First-principles data

Formula & Space group & Case & Functional & Remark & Result \\
\hline
Zr$_{3}$Hg & No. 223 & - & the bands' velocities (r2SCAN, with PBEsol's spin-orbit correction) & - & plasma energy in r2SCAN, with any correction for spin-orbit coupling 3.42 eV \\
La$_{2}$Y$_{2}$O & No. 123 & - & r2SCAN, for the best-conducting or the mean polarisation & above a zero of ε1 at 6.79 eV that is too damped to count & energy of the lowest plasmon for the best-conducting or the mean polarisation 9.17 eV \\
LiSbTe2 & R-3m & - & r2SCAN+rVV10 & - & volume 28.1 Å³ per atom \\
Fe$_{8}$Ni & No. 139 & - & r2SCAN meta-GGA & - & formation energy -0.04 eV per atom \\
CoAs2O6 & P-31m & - & r2SCAN+U & - & volume 9.9 Å³ per atom \\
ZnBe3Te4 & P-43m & - & HSE06 hybrid DFT & - & lattice thermal conductivity in its best direction at 300 K by the Boltzmann equation in HSE06 25.61 W/(m K) \\
Cd$_{2}$SnSiAs$_{4}$ & No. 82 & - & r2SCAN meta-GGA & - & calculated band gap 0.52 eV \\
Hf$_{2}$Zn & No. 139 & - & Ziman's formula (on r2SCAN's electron-phonon coupling, with PBEsol's spin-orbit correction) & - & rise of the phonon-limited resistivity with temperature at 300 K 0.350 % per K \\
BaSr$_{2}$O$_{3}$ & No. 71 & - & r2SCAN meta-GGA & - & density 5.38 g/cm³; energy above competing phases 25 meV/atom; cohesive energy 5.24 eV/atom \\
ScPtGe & No. 62 & - & the bands' velocities (r2SCAN, with PBEsol's spin-orbit correction) & - & plasma energy in r2SCAN, with any correction for spin-orbit coupling 3.64 eV \\
L12 TiZn$_{3}$ & No. 221 & - & r2SCAN meta-GGA & - & bulk modulus 112 GPa \\
Cu2 Mg1 Si1 Te4 & I$\bar{4}$2m & - & strained cells' levels (r2SCAN, without spin-orbit coupling) & - & electrons' deformation potential 3.4 eV \\
Ag$_{3}$Sb & No. 59 & - & r2SCAN meta-GGA & - & bulk modulus 84 GPa \\
LaMgCu & No. 189 & - & phonons alone in r2SCAN, at 300 K & - & mean free path of electrons at 300 K in r2SCAN 2.1 nm \\
HfZr2 & P6/mmm & - & r2SCAN meta-GGA & - & formation energy -0.03 eV per atom \\
Hg$_{2}$Zn$_{2}$TeSe$_{3}$ & No. 5 & - & strained cells' levels (r2SCAN, without spin-orbit coupling) & - & holes' deformation potential 2.7 eV \\
Li$_{2}$ZrCl$_{6}$ & No. 162 & - & r2SCAN+rVV10, without spin-orbit coupling, over all directions & - & mean electron effective mass 5.00 electron masses \\
Ge$_{2}$Te$_{3}$ & No. 2 & - & HSE06 hybrid DFT & - & calculated band gap 1.18 eV \\
Fe$_{5}$C$_{2}$ & No. 15 & - & r2SCAN meta-GGA & - & largest atomic moment 2.46 μB; magnetisation 2.01 T; size of the spin polarisation at Fermi level 38 %; lead of parallel spins over the best other order 35 meV per magnetic atom \\
Ti4V3Mn5 & Amm2 & (013) surface & r2SCAN meta-GGA & - & surface energy 2.23 J/m² \\
AcPd$_{2}$Bi$_{2}$ & No. 11 & - & r2SCAN+rVV10 & - & formation energy -0.76 eV per atom \\
Hg$_{8}$Bi(110) surface & No. 2 & - & r2SCAN+rVV10 & - & surface energy 0.49 J/m² \\
LaTe3 & Cmcm & - & r2SCAN meta-GGA & - & ratio of the second-greatest to the greatest of the three principal plasma energies 0.99; share of sunlight that a flat surface absorbs 43 %; transmittance of daylight through a film 10 nm thick 73 %; plasmonic quality −ε1/ε2 at 633 nm 0.94; reflectance at 633 nm 63 %; contrast of the reflectance between polarisations at 633 nm 55 points \\
SrZnCr(PO4)2 & P-1 & - & r2SCAN+U & - & volume 11.9 Å³ per atom \\
CaBiTaO$_{5}$(001) surface & No. 4 & - & r2SCAN meta-GGA & - & ionization potential 4.95 eV \\
orthorhombic DyInO$_{3}$ & - & - & r2SCAN+rVV10 & - & static dielectric constant 36.9 \\
Al2SnTe & I-42d & - & r2SCAN+rVV10 & - & formation energy -0.14 eV per atom \\
Ag$_{2}$ZnSiTe$_{4}$ & No. 121 & - & r2SCAN+rVV10 & - & lattice thermal conductivity in its best direction at 300 K by the Boltzmann equation in r2SCAN 1.40 W/(m K) \\
TcSb$_{2}$ & No. 58 & - & r2SCAN meta-GGA & - & shear modulus 68 GPa; Young's modulus 171 GPa \\
GaSiO$_{3}$ & No. 88 & temperature: 300 & Boltzmann equation in PET-MAD, on a structure that the potential relaxed and DFT didn't & - & share of the lattice thermal conductivity that is tunnelling between modes at 300 K by the Boltzmann equation in a learned potential 68.19 %; share of the heat-carrying phonons' scattering that is by four-phonon collisions at 300 K by the Boltzmann equation in a learned potential 10.8 %; free path beyond which half of the heat is carried at 300 K by the Boltzmann equation in a learned potential 1.1 nm; lattice thermal conductivity along a at 300 K by the Boltzmann equation in a learned potential 0.92 W/(m K); lattice thermal conductivity along b at 300 K by the Boltzmann equation in a learned potential 0.92 W/(m K); lattice thermal conductivity along c at 300 K by the Boltzmann equation in a learned potential 0.98 W/(m K) \\
Ni5Si & Cmmm & (151) surface & r2SCAN meta-GGA & - & work function 4.81 eV \\
Ag$_{2}$CdSiTe$_{4}$ & No. 121 & - & strained cells' levels (r2SCAN, without spin-orbit coupling) & - & electrons' deformation potential 5.1 eV \\